First-principles data

Task: estimate the WC result for the tungsten molybdenum silicide WMo2Si6 (Fmmm).
Answer: density of states within about 0.2 eV of the Fermi level 0.079 states/eV per atom

Q: What does TASK give for the barium scandium phosphide BaScP (P4/nmm)?
A: The density of states within about 0.2 eV of the Fermi level is 0.546 states/eV per atom.